adsorbed Si2H6 on iPr-amd-precovered (1.3 nm⁻²) Ni/Si-terminated NiSi(111), 1.54 nm² cell, iPr-amd: N,N'-diisopropylacetamidinate; RPBE//rev-vdW-DF2 (remark: the same calculation in rev-vdW-DF2 missed its lab check on clean surfaces; an adsorbed state may be short-lived; the clean surface's cell may differ in width; it binds differently on the clean surface); change in adsorption energy from the clean surface (positive if weaker): -0.12 eV
otherwise H-covered 4H-SiC(11-20), reaction SiCl3CH3(g) → SiCl2CH3* + Cl* (dissociative adsorption; SiCl2CH3 goes to the C atom and Cl to the Si atom) at two bonded surface atoms (bare Si and bare C), 1.07 nm² cell; transition-state theory on RPBE//r2SCAN+rVV10 (remark: r2SCAN+rVV10 missed its lab check on barriers); log10 of the rate of crossing the barrier in s⁻¹ (from the gas at 1 Torr, per free site, 1100 °C): -3.8; log10 of the rate of crossing the barrier in s⁻¹ (from the gas at 1 Torr, per free site, 1350 °C): -3.1; log10 of the rate of crossing the barrier in s⁻¹ (from the gas at 1 Torr, per free site, 1600 °C): -2.5
otherwise clean (110)-oriented AlSb surface, reaction Cl* + H* → HCl(g) (recombinative desorption) at two bonded surface atoms (Al-Cl and Sb-H), surface cell area 1.61 nm²; transition-state theory on HSE06-D3(BJ)//r2SCAN+rVV10 (remark: r2SCAN+rVV10 missed its lab check on barriers; the products lie above the transition state); log10 of the rate constant of crossing the barrier in s⁻¹ (400 °C): 2.2; log10 of the rate constant of crossing the barrier in s⁻¹ (550 °C): 4.2; log10 of the rate constant of crossing the barrier in s⁻¹ (700 °C): 5.6
TiSi2(001) (Strukturbericht C54, clean surface), surface Si atom (bonded to 2 Si and 4 Ti, and to Si of the adsorbate; 0.1 Å above the adsorbate-free surface's top heavy atom) beside reacted SiMe3F (split into C3H9Si (on Si and Ti) and F (on Ti)), surface coverage 0.64 nm⁻²; r2SCAN on r2SCAN+rVV10 geometries (remark: the thin slab distorts; the surface is metastable, as it has a lower form; other products may be lower); Bader charge of Si (ground state): -0.47 e; Bader charge of Si (with the core hole, counting its charge): -1.31 e
GeAsSe (space group Pnna), interstitial O; DD-RSH-CAM (remark: a charge may not be stable; a lower state may be missing; this method missed its lab check); transition level below conduction band (0/-2): 0.23 eV
Co atom inserted into amorphous Nb2O5, charge 0 e, most stable site in each amorphous cell, cell-averaged; HSE06 on r2SCAN geometries (remark: not checked against measurements; a learned potential made the glass; charge or spin leaves the guest in some cells; an electronic state is unsure); solution energy (against a free Co atom): -2.52 eV
(100) ScF3 at the fivefold site, ligand transfer F* + HI → I* + HF, which hands I to a top Sc atom (originally bonded to 5 F), surface unit cell of 1.62 nm²; HSE06-D3(BJ)//r2SCAN+rVV10 (remark: r2SCAN+rVV10 missed its lab check on barriers; a barrierless path may exist; a higher saddle may lie on the way; the saddle covers only a later part of the step; the saddle covers only part of the step; the saddle may be that of another motion); reverse barrier (from the adsorbed products): 0.08 eV
Mg guest atoms at the symmetric (11-21)[1-100] tilt boundary of hcp Ru, taking the place of ruthenium atoms, 2.39 solute atoms per square nanometre; LAK + Landauer transport (remark: the same calculation in r2SCAN missed its lab check on pure metals' clean boundaries; may not be converged); specific resistance added to the clean boundary's: 0.186 fΩ m²; specific resistance: 0.584 fΩ m²; mean electron reflection probability: 47.8 %; Landauer conductance per area: 0.8194 ×10¹⁵ S/m²
C_O with added H near the a-Al2O3/a-InGaZnO4 interface, in the amorphous InGaZnO4, 3.5 Å away from interface 2; r²SCAN (remark: one site in one model; one charge is only metastable; the passivant doesn't stay bonded at the defect; includes a wider rearrangement of the stack; an unsure charge correction; the same calculation in HSE06 missed its lab check); transition level above valence band of amorphous InGaZnO4 (+5/+4): 3.17 eV
scandium trialuminide (space group Pm-3m), free-standing (111) slab, 0.71 nm thick,, 3-monolayer film, J ∥ [10-1], 300 K; RPBE on rescaled r2SCAN geometries (remark: not checked against measurements; very sensitive to the Fermi level); ballistic conductance per width: 2.76 G₀/nm; ballistic conductance per cross-sectional area: 0.298 ×10¹⁵ S/m²; ratio to the bulk's ballistic conductance per area: 0.531; ratio to the bulk's conductivity (at the same constant relaxation time): 0.199
decomposition of Ti(CH3)Cl3* to Ti(CH3)Cl2* + Cl* over aluminum-terminated Al3Ti(110) with preadsorbed hydrogen (17.1 atoms/nm²), 1.4 nm² surface supercell; RPBE//rev-vdW-DF2 (remark: the search may have missed a lower arrangement of the layer; any barrier to entering the layer is left out); energy of the transition state relative to the gas-phase reactant: 0.16 eV
8-formula-unit perovskite BaTiO3 cell containing 1 Mg and 1 W in place of Ti atoms, most favorable arrangement found, cell and ions relaxed, space group Cm (No. 8), referred to pseudo-cubic axes a ≤ b ≤ c; LDA (remark: the same calculation in PBEsol on the r2SCAN+rVV10 structure missed its lab check); optical permittivity along a: 5.91; optical permittivity along b: 5.91; optical permittivity along c: 5.88